formula, space group, case, theory, CO adsorption energy (RPA) [eV]
(0001)-oriented SnZr2C MAX phase surface, -, -, "RPA, on RPBE's structures", -2.42
(001)-oriented RhMg2 surface, "I4/mmm, #139", -, "RPA, on RPBE's structures", -0.37
(10-14)-oriented TiHfC2 surface, "R-3m, #166", -, "RPA, on RPBE's structures", -0.89
ZrNbC2, R-3m, "(10-14) surface, sites: 2", "RPA, on RPBE's structures", -0.09